Compound, Case, Theory, Remark, Result
"methylated amorphous SiO2 (a model of SiOCH), with 2.8 Si-CH3 and 1.4 OH per nm²", "dicarbonyl(cyclopentadienyl)cobalt adsorbed on a full inhibitor layer of bis(dimethylamino)dimethylsilane (bound by SiMe2(NMe2)2 + H* → SiC4H12N* + C2H7N; 0.7 per nm²), 1.45 nm² cell", r²SCAN+rVV10, one patch of a glass that a learned potential made; the slab may have a lower form, "shortest hydrogen–oxygen distance, from the molecule to the surface 2.38 Å; h(Co) of the precursor above the uppermost heavy atom of the unperturbed layer 0.1 Å; net Bader charge of the adsorbed molecule 0.00 e"
bare Ru(0001) vs. a-SiO2 (4.1 OH/nm²), "initial uptake of MoCl5 after the inhibitor aniline (100 Pa; a layer with a one-molecule gap in each cell wherever it stays), precursor at 10 Pa", transition-state theory on r²SCAN+rVV10 (no better than guessing on published processes), "this method missed its lab check on sticking probabilities; first steps on ideal surfaces, not a film's selectivity; one patch of a glass that a learned potential made; the slab has a lower form; this approach missed its lab check on selectivity; uptake on Ru(0001) may be too high; uptake on SiO2 may be too low", "lg of the substrate-to-substrate uptake rate ratio, Ru(0001) divided by SiO2, T = 250 °C 1.0; lg of the substrate-to-substrate uptake rate ratio, Ru(0001) divided by SiO2, T = 400 °C 1.8; lg of the substrate-to-substrate uptake rate ratio, Ru(0001) divided by SiO2, T = 550 °C 2.2"
a-Al2O3 (7.2 OH/nm²), "C atom (in C12H31N4W; bonded to 3 H and N; 0.6 Å above the adsorbate-free surface's top heavy atom; one of 3 alike) of reacted W(NtBu)2(NMe2)2 (turned into C12H31N4W (with H from the slab, on O)), coverage 0.45 per nm²", PBEsol ΔSCF on r²SCAN+rVV10 geometries, "not checked against measurements; one small patch, and a learned potential made the glass; the surface is metastable, as it has a lower form; other products may be lower", core-level C 1s binding-energy shift (relative to C bonded to 3 H and N in gaseous W(NtBu)2(NMe2)2) -0.31 eV
gas-phase reaction PH2(NHMe) → PH + MeNH2, -, transition-state theory on ωB97M-V//PBE0-D3(BJ), not checked against measurements; the products need a change of spin, log10[k∞(200 °C)/s⁻¹] -12.7; log10[k∞(300 °C)/s⁻¹] -8.1; log10[k∞(400 °C)/s⁻¹] -5.0